DFT results

LDA predicts that ZrCoSi (010) [No. 11] (thickness t = 7.5 Å) (remark: doubtful: it includes the strain energy of another functional's geometry) has a surface energy of 2.75 J/m2.
r²SCAN predicts that the (311) face of silver (Ag) (thickness t = 12.2 Å) has a surface energy of 1.03 J/m2. In experiments on Ag (Fm-3m), the mean surface energy is 1.14 J/m².
LDA gives Ba2MoO4 (001) [No. 139] (thickness t = 6.7 Å) (remark: doubtful: it includes the strain energy of another functional's geometry) a surface energy of 0.62 J/m2.
HISS predicts that NbZnGa (001) [No. 129] (thickness t = 13.6 Å) (remark: doubtful: it includes the strain energy of another functional's geometry) has a surface energy of 2.28 J/m2.
r²SCAN gives the (100) surface of SrCaZnAs2 [Cmc21] (8.5 Å film) a surface energy of 0.99 J/m2.
SG4 predicts that Ti2TaNbC3 (11-20) [No. 160] (thickness t = 7.7 Å) (remark: doubtful: it includes the strain energy of another functional's geometry) has a surface energy of 3.50 J/m2.
PBEsol predicts that Pt3CuAl2 (110) [No. 123] (thickness t = 8.0 Å) has a surface energy of 1.79 J/m2.
PBEsol predicts that SrRuPF (100) [No. 129] (thickness t = 8.0 Å) has a surface energy of 1.36 J/m2.
SG4 gives Zr4NbPd3 (110) [No. 123] (thickness t = 12.0 Å) (remark: doubtful: it includes the strain energy of another functional's geometry) a surface energy of 1.80 J/m2.
r²SCAN gives Y4CS3 (100) [No. 139] (thickness t = 8.1 Å) a surface energy of 0.70 J/m2.
MACE-MPA-0+D3(BJ) (machine-learned potential) gives PdSeI2 (110) [No. 2] (thickness t = 10.7 Å) a surface energy of 0.23 J/m2.
HSE12s gives RhPd3 (100) [No. 139] (thickness t = 7.7 Å) (remark: doubtful: it includes the strain energy of another functional's geometry) a surface energy of 1.62 J/m2.